{"compound": "calcium tin telluride (Ca2SnTe3)", "space_group": "Immm, no. 71", "system": "[010] axis strained uniaxially by +2%", "method": "PBEsol", "energy difference ΔE with respect to the unstrained lattice [meV/atom]": 3.799, "σ (uniaxial, tension positive) [GPa]": 1.860}
{"compound": "AuPt2Zn", "space_group": "I-4m2", "system": "-1% biaxial strain in the (001) plane", "method": "MACE-MPA-0 (machine-learned potential)", "energy difference ΔE with respect to the unstrained lattice [meV/atom]": 1.290, "⟨σ∥⟩ (tension positive) [GPa]": -1.350}
{"compound": "AlGa2N2P", "space_group": "Imm2, no. 44", "system": "biaxial ε∥ = +1%, (100) plane", "method": "r²SCAN+D4", "energy difference ΔE with respect to the unstrained lattice [meV/atom]": 2.815, "⟨σ∥⟩ (tension positive) [GPa]": 3.401}
{"compound": "Ba2GaAl intermetallic", "space_group": "R3m, no. 160", "system": "biaxial ε∥ = +1.5%, (0001) plane", "method": "PET-OMat-S (machine-learned potential)", "energy difference ΔE with respect to the unstrained lattice [meV/atom]": 2.802, "⟨σ∥⟩ (tension positive) [GPa]": 0.751}